First-principles data

- underdense amorphous InGaZnO4 of density 5.53 g/cm³, O atom (bonded to 2 Ga and 1 Zn; to 1 Ga and 3 Zn without the defect; 2.83 Å from the defect) at interstitial H (charge -1; as H on metal; nearest metals Ga at 1.5 Å, Ga at 2.7 Å, Ga at 2.8 Å, Ga at 3.2 Å and Zn at 3.3 Å): DFT (r2SCAN) (remark: not checked against measurements; a learned potential made the glass; usually not the lowest form at this charge; includes a lasting rearrangement of the glass; without the cell's charged background, about 0.2 eV higher per unit of positive charge; with the core hole its sign may differ) initial-state O 1s binding energy relative to the average for oxygen in the defect-free film 0.03 eV, initial-state O 1s core-level binding energy shift relative to the same atom in the defect-free structure -0.02 eV
- amorphous In-Ga-Zn-O (In:Ga:Zn = 2:1:3), O atom (of a hydroxyl; neighbours Ga at 2.02 Å (which has 6 O), Zn at 2.08 Å (4 O); H at 0.987 Å; 0.99 Å from the defect) at interstitial H (charge +1; as a hydroxyl; nearest metals Zn at 2.3 Å, Ga at 2.5 Å, Ga at 2.6 Å, In at 2.6 Å and In at 2.9 Å): DFT (r2SCAN) (remark: not checked against measurements; a learned potential made the glass; without the cell's charged background, about 0.2 eV higher per unit of positive charge; with the core hole its sign may differ) initial-state O 1s binding energy relative to the average for oxygen in the defect-free film 0.63 eV, initial-state O 1s core-level binding energy shift relative to the same atom in the defect-free structure 1.20 eV
- amorphous oxide of In and Ga in the atomic ratio 2:1, O atom (bonded to 3 In and 1 Ga; 3.67 Å from the defect) at two interstitial H from a split H2 (charge 0; as one H on metal and a hydroxyl; the metals nearest to either H are In at 1.7 Å, Ga at 2.5 Å, In at 2.7 Å, In at 2.8 Å and In at 3.0 Å): DFT (r2SCAN) (remark: not checked against measurements; a learned potential made the glass; with the core hole its sign may differ) initial-state O 1s binding energy relative to the average for oxygen in the defect-free film 0.65 eV, initial-state O 1s core-level binding energy shift relative to the same atom in the defect-free structure 0.14 eV
- amorphous In-Zn oxide (In:Zn = 1:3), O atom (bonded to 2 In and 2 Zn; 3.90 Å from the defect) at an O vacancy (charge 0; the missing O was bonded to 3 In and 1 Zn; nearest metals In at 1.8 Å, In at 2.0 Å, Zn at 2.5 Å, In at 2.7 Å and In at 3.5 Å): DFT (r2SCAN) (remark: not checked against measurements; a learned potential made the glass; it may ionize in a larger cell; with the core hole its sign may differ) initial-state O 1s binding energy relative to the average for oxygen in the defect-free film 0.02 eV, initial-state O 1s core-level binding energy shift relative to the same atom in the defect-free structure -0.16 eV